crystal  symmetry  theory  result
CsCr(NH3)6(ClO4)2Cl2  R-3, No. 148  r²SCAN+U+rVV10  electrons per atom (filled shells, N 2p) 4.3; band centre from the valence band top (filled shells, N 2p) -4.64 eV; electrons per atom (filled shells, H 1s) 0.4; band centre from the valence band top (filled shells, H 1s) -5.82 eV; electrons per atom (filled shells, Cl 3p) 3.5; band centre from the valence band top (filled shells, Cl 3p) -1.26 eV
Ca3Au7Sn2Ge2  Imm2, No. 44  r2SCAN  electrons per atom (filled shells, Au 5d) 9.7; band centre from the Fermi level (filled shells, Au 5d) -4.87 eV; electrons per atom (filled shells, Sn 5s) 1.6; band centre from the Fermi level (filled shells, Sn 5s) -7.60 eV; electrons per atom (filled shells, Sn 5p) 3.1; band centre from the Fermi level (filled shells, Sn 5p) -3.43 eV